Calculated properties

SrMg2F6 [P-31m, No. 162], Cd replacing Mg (Cd_{Mg}), 1 out of 6 / rSCAN / calculated max. energy gap near E_F 6.362 eV / calculated occupied-unoccupied gap 6.362 eV
InGa2Al3P6 [P-4m2, No. 115], neutral antisite Ga on the Al sublattice (Ga_{Al}) (site 1 of 2), 24 atoms/cell / DD-RSH-CAM / calculated max. energy gap near E_F 2.501 eV / calculated occupied-unoccupied gap 2.501 eV